We ran GGA-PBEsol on Fe3In2B2 in Cmmm, No. 65 and found that its net spin moment is 0.58 μ_B/atom.